amorphous TiO₂ surface with an OH density of 4.1 nm⁻², reaction Ru(tmm)(CO)3 → Ru(tmm)(CO)2* + CO (Ru(tmm)(CO)3 = tricarbonyl(trimethylenemethane)ruthenium) at a full inhibitor layer of butanethiol (bound by BuSH + OH* → C4H9S* + H2O; 2.7 per nm²), less one molecule per cell,, 1.46 nm² cell
functional: r2SCAN+rVV10
remark: not checked against measurements; from a constrained structure, not a true saddle; one patch of a glass that a learned potential made
energy of the transition state with respect to the separated reactants: 1.13 eV
activation barrier from the adsorbed state: 1.74 eV
shift of the transition-state energy by the inhibitor, inhibited less uninhibited surface, each at its best site: 0.15 eV

amorphous Al₂O₃ surface with an OH density of 7.2 nm⁻², reaction InMe3 → InC2H6* + CH3* (InMe3 = trimethylindium), 1.11 nm² cell
functional: ωB97M-V//r2SCAN+rVV10
remark: r2SCAN+rVV10 missed its lab check on barriers; one patch of a glass that a learned potential made; the slab has a lower form
energy of the transition state with respect to the separated reactants: -0.93 eV

amorphous Si3N4 with 4.3 NH2 and 4.3 NH per nm², reaction [C2H2O2]H* + RuO4 → [C2H2O2]ORuO2(OH)* at a full inhibitor layer of acetic acid (bound by AcOH + NH2* → C2H3O2* + NH3; 4.3 per nm²), 1.16 nm² cell
functional: r2SCAN+rVV10
remark: not checked against measurements; from a constrained structure, not a true saddle; its edge-sharing tetrahedra may be unusually reactive; one patch of a glass that a learned potential made; the slab has a lower form
energy of the transition state with respect to the separated reactants: 0.31 eV
activation barrier from the adsorbed state: 0.98 eV

non-crystalline SiBCN with 8 atom % H (represented by Si₂₈B₂₄N₅₄C₈H₁₀), reaction Si-C + H2 → Si-H + H-C of one molecule with one Si-C bond, at one 1.77 Å bond picked for a low transition state and for a low product, with the attacked Si bonded to 2 N and 1 C, and the leaving C to 1 B and 2 Si at angles of 110° and 117° to the bond
functional: r2SCAN on r2SCAN+rVV10 geometries
remark: barely checked against measurements; the glass is a bond-switching model; other bonds change too; this glass's gap and easiest reactions may be those of defects; probably about 0.2 eV too low, to judge by coupled cluster on molecules; the attacked bond doesn't fully break
E(TS) − E(free molecule) − E(empty glass): 0.91 eV
Ea (from the molecule's lowest state next to the bond): 0.94 eV

hydrogenated amorphous silicon carbonitride (SiCN:H) with 39% H (modelled as Si36N22C28H54), reaction Si-H + H2 → Si-H + H2 of one molecule with one Si-H bond, mean over 3 typical bonds
functional: r2SCAN on r2SCAN+rVV10 geometries
remark: barely checked against measurements; the glass is a bond-switching model; probably about 0.2 eV too low, to judge by coupled cluster on molecules
E(TS) − E(free molecule) − E(empty glass): 2.61 eV
Ea (from the molecule's lowest state next to the bond): 2.59 eV

La₂Si₂O₇ in the amorphous state, reaction La-O + H2O → La-OH + H-O of one molecule with one La-O bond, at one 2.43 Å bond picked as typical, with the attacked La bonded to 8 O, and the leaving O to 1 Si and 2 La at angles of 108° and 157° to the bond
functional: PBE0-D3(BJ) on r2SCAN+rVV10 geometries
remark: barely checked against measurements; a learned potential made the glass; other bonds change too; probably about 0.2 eV too low, to judge by coupled cluster on molecules; the search is unsure in glasses with a metal
E(TS) − E(free molecule) − E(empty glass): 0.15 eV
Ea (from the molecule's lowest state next to the bond): 0.27 eV

bare Ru(0001), reaction [C2H3O2]* + Hf(NO3)4 → NO3* + [C2H3O2]Hf(NO3)3* at a full inhibitor layer of acetic acid (bound by AcOH → C2H3O2* + ½ H2; 7.6 per nm²), 1.57 nm² cell
functional: r2SCAN+rVV10
remark: not checked against measurements; an inhibitor lifts off the surface, over an unknown barrier; an unconfirmed saddle
energy of the transition state with respect to the separated reactants: -0.16 eV

amorphous SiO₂ surface with an OH density of 4.1 nm⁻², reaction O-[C3H9Si]* + Si2Cl6 → O-Si(SiCl3)Cl2* + [C3H9Si]Cl at a full inhibitor layer of (dimethylamino)trimethylsilane (bound by SiMe3(NMe2) + H* → SiC3H9* + C2H7N; 2.8 per nm²), 1.45 nm² cell
functional: optB88-vdW//r2SCAN+rVV10
remark: not checked against measurements; an unconfirmed saddle; one patch of a glass that a learned potential made; the slab has a lower form
energy of the transition state with respect to the separated reactants: 1.35 eV
activation barrier from the adsorbed state: 2.08 eV

Cu (111), bare, reaction CoCp2 → Co(C5H5)* + C5H5* (CoCp2 = bis(cyclopentadienyl)cobalt) at a full inhibitor layer of aniline (bound by aniline → C6H6N* + ½ H2; 5.4 per nm²), 1.48 nm² cell
functional: rev-vdW-DF2//r2SCAN+rVV10
remark: not checked against measurements; a surface atom is drawn up, over an unknown barrier; from a constrained structure, not a true saddle
energy of the transition state with respect to the separated reactants: 3.43 eV
activation barrier from the adsorbed state: 4.04 eV
shift of the transition-state energy by the inhibitor, inhibited less uninhibited surface, each at its best site: 2.68 eV

Co native oxide surface model: wurtzite CoO(0001), 5.7 OH/nm², all bridging, reaction O-H* + Ru(tmm)(CO)3 → O-Ru(CO)3(tmm·H)* (Ru(tmm)(CO)3 = tricarbonyl(trimethylenemethane)ruthenium) at a full inhibitor layer of acetylacetone (enol) (bound by Hacac + OH* → C5H7O2* + H2O; 2.8 per nm²), less one molecule per cell,, 1.40 nm² cell
functional: rev-vdW-DF2//r2SCAN+rVV10
remark: not checked against measurements; from a constrained structure, not a true saddle; the true top may be higher; this method nearly closes the oxide's gap
energy of the transition state with respect to the separated reactants: 1.19 eV
activation barrier from the adsorbed state: 1.67 eV
shift of the transition-state energy by the inhibitor, inhibited less uninhibited surface, each at its best site: 0.75 eV

amorphous SiO2 with one OH group to six Si (modelled as Si36O75H6), reaction Si-OH + HCl → Si-Cl + H2O of one molecule with one Si-OH bond, lowest found in a search over such bonds
functional: PBE0-D3(BJ) on r2SCAN+rVV10 geometries
remark: barely checked against measurements; the glass is a bond-switching model; probably about 0.2 eV too low, to judge by coupled cluster on molecules
E(TS) − E(free molecule) − E(empty glass): 0.67 eV

Si₄O₅N₂ in the amorphous state, reaction Si-N + HF → Si-F + H-N of one molecule with one Si-N bond, at one 1.73 Å bond picked as typical, with the attacked Si bonded to 2 O and 2 N, and the leaving N to 3 Si at angles of 131° and 131° to the bond
functional: rev-vdW-DF2 on r2SCAN+rVV10 geometries
remark: barely checked against measurements; a learned potential made the glass; probably about 0.2 eV too low, to judge by coupled cluster on molecules; the highest of 2 saddles; the attacked bond doesn't fully break; a higher saddle may lie on the way
E(TS) − E(free molecule) − E(empty glass): 0.86 eV
Ea (from the molecule's lowest state next to the bond): 1.30 eV

Al₀.₅Ga₀.₅N(101̄0) surface without adsorbates, reaction NH3(g) → NH2* + H* (dissociative adsorption; NH2 goes to the Ga atom and H to the N atom) at two bonded surface atoms (bare Ga and bare N), 1.27 nm² cell
functional: HSE06-D3(BJ)//r2SCAN+rVV10
remark: r2SCAN+rVV10 missed its lab check on barriers; one random arrangement of the alloy
ETS − E(separated reactants): -0.81 eV
reverse reaction barrier: 1.29 eV

amorphous Ta₂O₅ surface with an OH density of 4.7 nm⁻², reaction O-[C5H13O2Si]* + MoO2Cl2 → O-MoOCl2(O[C5H13O2Si])* at a full inhibitor layer of trimethoxy(propyl)silane (bound by Si(nPr)(OMe)3 + H* → SiC5H13O2* + CH4O; 1.6 per nm²), 1.27 nm² cell
functional: ωB97M-V//r2SCAN+rVV10
remark: not checked against measurements; one patch of a glass that a learned potential made; the slab has a lower form
energy of the transition state with respect to the separated reactants: 0.63 eV
activation barrier from the adsorbed state: 1.57 eV
energy change of reaction from isolated reactants to adsorbed products: -0.62 eV

Co (0001), bare, reaction Ru(tmm)(CO)3 → Ru(tmm)(CO)2* + CO* (Ru(tmm)(CO)3 = tricarbonyl(trimethylenemethane)ruthenium) at a full inhibitor layer of (dimethylamino)trimethylsilane (bound by SiMe3(NMe2) → SiC5H14N* + ½ H2; 2.0 per nm²), less one molecule per cell,, 1.47 nm² cell
functional: rev-vdW-DF2//r2SCAN+rVV10
remark: not checked against measurements; from a constrained structure, not a true saddle
energy of the transition state with respect to the separated reactants: -2.56 eV
activation barrier from the adsorbed state: 0.29 eV
shift of the transition-state energy by the inhibitor, inhibited less uninhibited surface, each at its best site: -0.15 eV

W (110), bare, reaction C2H5O* + H2 → EtOH + H* at a full inhibitor layer of ethanol (bound by EtOH → C2H5O* + ½ H2; 6.7 per nm²), 1.48 nm² cell
functional: rev-vdW-DF2//r2SCAN+rVV10
remark: r2SCAN+rVV10 missed its lab check on layers' densities and losses; a barrierless path may exist; the saddle may be that of another motion
energy of the transition state with respect to the separated reactants: 0.43 eV
maximum activation energy from any minimum along the reaction path: 1.57 eV

amorphous SrTiO3, reaction Ti-O + H2O → Ti-OH + H-O of one molecule with one Ti-O bond, at one 1.76 Å bond picked for a low transition state, with the attacked Ti bonded to 5 O, and the leaving O to 1 Ti and 2 Sr at angles of 96° and 141° to the bond
functional: r2SCAN on r2SCAN+rVV10 geometries
remark: barely checked against measurements; a learned potential made the glass; other bonds change too; probably about 0.2 eV too low, to judge by coupled cluster on molecules; the search is unsure in glasses with a metal; the attacked bond doesn't fully break
E(TS) − E(free molecule) − E(empty glass): -0.25 eV

amorphous HfO₂ surface with an OH density of 6.7 nm⁻², reaction O-H* + Hf(OtBu)4 → O-Hf(OtBu)3* + tBuOH (Hf(OtBu)4 = tetrakis(tert-butoxo)hafnium) at a full inhibitor layer of (dimethylamino)trimethylsilane (bound by SiMe3(NMe2) + H* → SiC3H9* + C2H7N; 2.5 per nm²), 1.19 nm² cell
functional: optB88-vdW//r2SCAN+rVV10
remark: not checked against measurements; a surface atom is drawn up, over an unknown barrier; one patch of a glass that a learned potential made; the top may be a constrained point on the way into the layer
energy of the transition state with respect to the separated reactants: -0.11 eV
shift of the transition-state energy by the inhibitor, inhibited less uninhibited surface, each at its best site: 1.94 eV

clean C54-TiSi₂(001), reaction HfCl4 → HfCl3* + Cl* at a full inhibitor layer of bis(dimethylamino)dimethylsilane (bound by SiMe2(NMe2)2 → SiC4H12N* + C2H6N*; 1.3 per nm²), 1.57 nm² cell
functional: r2SCAN+rVV10
remark: not checked against measurements; from a constrained structure, not a true saddle; other bonds change too; the slab has a lower form; the top may be a constrained point on the way into the layer
energy of the transition state with respect to the separated reactants: -0.39 eV
shift of the transition-state energy by the inhibitor, inhibited less uninhibited surface, each at its best site: 3.01 eV

amorphous silicon nitride with 20 at.% incorporated H (SiN:H, simulated as Si₄₄N₆₂H₂₆), reaction Si-H + HF → Si-F + H2 of one molecule with one Si-H bond, at one 1.48 Å bond picked for a low transition state, with the attacked Si bonded to H at 1.48, N at 1.69, N at 1.72 and N at 1.78 Å, and the leaving H to 1 Si
functional: PBE0-D3(BJ) on r2SCAN+rVV10 geometries
remark: barely checked against measurements; the glass is a bond-switching model; other bonds change too; probably about 0.2 eV too low, to judge by coupled cluster on molecules
E(TS) − E(free molecule) − E(empty glass): 0.57 eV
Ea (from the molecule's lowest state next to the bond): 1.37 eV

amorphous HfAl2O5, reaction Al-O + NH3 → Al-NH2 + H-O of one molecule with one Al-O bond, at one 1.8 Å bond picked for a low transition state, with the attacked Al bonded to 4 O, and the leaving O to 3 Al at angles of 120° and 131° to the bond
functional: rev-vdW-DF2 on r2SCAN+rVV10 geometries
remark: barely checked against measurements; a learned potential made the glass; other bonds change too; probably about 0.2 eV too low, to judge by coupled cluster on molecules; the search is unsure in glasses with a metal; includes a lasting rearrangement of the glass
E(TS) − E(free molecule) − E(empty glass): 0.89 eV

phosphosilicate glass with one P to eight Si (modelled as Si32P4O74), reaction P-O + HF → P-F + H-O of one molecule with one P-O bond, at one 1.56 Å bond picked as typical, with the attacked P bonded to 4 O, and the leaving O to 1 P and 1 Si at an angle of 143° to the bond
functional: r2SCAN on r2SCAN+rVV10 geometries
remark: barely checked against measurements; the glass is a bond-switching model; other bonds change too; probably about 0.2 eV too low, to judge by coupled cluster on molecules; the highest of 3 saddles; the H passes by way of another atom; a higher saddle may lie on the way
E(TS) − E(free molecule) − E(empty glass): 1.01 eV
Ea (from the molecule's lowest state next to the bond): 1.51 eV

bare (100) face of TiN, reaction ethanedithiol → C2H5S2* + H* (by S-H scission, on the surface's metal atoms; ethanedithiol = 1,2-ethanedithiol), 1.16 nm² cell
functional: RPBE//r2SCAN+rVV10
remark: r2SCAN+rVV10 missed its lab check on barriers; a structure isn't fully relaxed
energy of the transition state with respect to the separated reactants: 0.76 eV

model native oxide of W: a-WO₃, 4.1 OH nm⁻², reaction C2H3O2* + H2O → AcOH + OH* at a full inhibitor layer of acetic acid (bound by AcOH + OH* → C2H3O2* + H2O; 3.4 per nm²), 1.46 nm² cell
functional: optB88-vdW//r2SCAN+rVV10
remark: r2SCAN+rVV10 missed its lab check on layers' densities and losses; a higher saddle may lie on the way; one patch of a glass that a learned potential made
energy of the transition state with respect to the separated reactants: 0.90 eV

CoSi₂(111) terminating in a Si-Co-Si sandwich layer, without adsorbates, reaction MoO2Cl2 → MoOCl2* + O*, 1.10 nm² cell
functional: RPBE//r2SCAN+rVV10
remark: r2SCAN+rVV10 missed its lab check on barriers; a higher saddle may lie on the way; other bonds change too
energy of the transition state with respect to the separated reactants: -0.37 eV